Calculations on the etch step *Ta + *Br → TaBr(g) (the Ta is an adatom, and takes Br from the terrace) on Ta(110) with 0.8 Br/nm² on the terrace (1.23 nm² surface cell) with r2SCAN+rVV10 yield a Bader charge of the reacting Br at the TS of -0.67 e.